Calculated properties

DFT (r2SCAN) predicts that polar orthorhombic (Pca21) Hf0.5Zr0.5O2 with Ce on 6.25% of the cation sites (stress-free, one quasi-random Hf15Zr15Ce2O64 cell) (remark: not checked against measurements) has a Hill bulk modulus of 210 GPa and a Hill shear modulus of 107 GPa. r²SCAN+rVV10 gives the monoclinic P21/c phase of ZrO2 with 3.12 cat.% Ge and an uncompensated O-vacancy site fraction of 1.56% (cell and ions relaxed to zero stress, single Zr31GeO63 SQS cell) (remark: not checked against measurements) a Hill bulk modulus of 159 GPa and a Hill shear modulus of 87 GPa. DFT (LDA) gives polar orthorhombic (Pca21) HfO2 with Al on 3.12% of the cation sites and V on 3.12% of the cation sites (stress-free, one quasi-random Hf30AlVO64 cell) (remark: not checked against measurements) a Hill bulk modulus of 209 GPa and a Hill shear modulus of 108 GPa. hybrid DFT (HSE06) predicts that Sc,Ta-codoped polar orthorhombic HfO2 (Pca2₁) with 6.25% Sc and 6.25% Ta on the cation sites (cell and ions relaxed to zero stress, single Hf28Sc2Ta2O64 SQS cell) (remark: not checked against measurements) has a Hill bulk modulus of 214 GPa and a Hill shear modulus of 117 GPa. DFT (LDA) predicts that Ti-doped polar orthorhombic ZrO2 (Pca2₁) with Ti on 12.5% of cation sites (cell and ions relaxed to zero stress, single Zr28Ti4O64 SQS cell) (remark: not checked against measurements; uncertain, as one strain is very soft) has a Hill bulk modulus of 204 GPa and a Hill shear modulus of 105 GPa. DFT (LDA) predicts that Pca2_1 Hf0.5Zr0.5O2:(Ga,Sc) with 6.25% Ga and 6.25% Sc on the cation sublattice and 3.12% charge-compensating V_O on the O sublattice (cell and ions relaxed to zero stress, single Hf14Zr14Ga2Sc2O62 SQS cell) (remark: not checked against measurements; a more distorted form of the stress-free polar phase is lower) has a Hill bulk modulus of 188 GPa and a Hill shear modulus of 89 GPa. DFT (LDA) predicts that polar orthorhombic (Pca21) HfO2 with Zr on 75% of the cation sites, with the dopants filling adjacent cation planes in turn, normal to the polar phase's a axis (stress-free, Zr24Hf8O64 cell) (remark: not checked against measurements) has a Hill bulk modulus of 228 GPa and a Hill shear modulus of 113 GPa. DFT (LDA) gives Si,Ce-codoped polar orthorhombic ZrO2 (Pca2₁) with 6.25% Si and 6.25% Ce on the cation sites (cell and ions relaxed to zero stress, single Zr28Si2Ce2O64 SQS cell) (remark: not checked against measurements) a Hill bulk modulus of 201 GPa and a Hill shear modulus of 92 GPa.